First-principles data

Task: estimate the HSE06 result for the Al₂Pt₂Ba (101) surface in I4/mmm (8.0 Å thick) (remark: doubtful: it includes the strain energy of another functional's geometry).
Answer: surface energy 0.98 J/m2

Q: What does r2SCAN give for TiAl5 in C2/m?
A: The volume is 16.0 Å³/atom.

Q: What does rVV10 give for indium replacing cadmium (site 2 of 7) in Cd₇MgS₄Se₄ in P1 (1 of 14 replaced)?
A: The calculated widest gap near the Fermi level is 0.620 eV and the calculated gap between filled and empty levels is 0.000 eV.

Q: What does r²SCAN+SOC give for the ordered Mg₀.₅Zn₀.₅Ag (110) surface in Fm3̄m (6.8 Å thick) (remark: doubtful: it includes the strain energy of another functional's geometry)?
A: The surface energy is 0.95 J/m2.

Q: What does SOGGA give for palladium replacing niobium in A15 niobium stannide in Pm3̄n (1 of 24 replaced) (remark: doubtful: it includes the strain energy of another functional's geometry)?
A: The substitution energy is -0.72 eV.

Q: What does PBEsol give for the neutral fluorine interstitial in FeCa₆N₅ in P6₃/mcm (24-atom cell, μ_i = μ_i(pure element))?
A: The formation energy is -4.25 eV.

Task: estimate the PBEsol result for a (001) film of CoNi2Al2 (about 7 Å thick (on the ordered crystal's own axes), with Ag for the outermost Ni).
Answer: mean distance to the nearest neighbour 2.567 Å, height between the outermost atoms 6.693 Å and distance from a replaced site to the nearest atom of the rest of the film 2.748 Å

Q: What does HSE06 give for silver replacing cobalt in Co₃Si in P6₃/mmc (1 of 18 replaced)?
A: The substitution energy is 1.82 eV.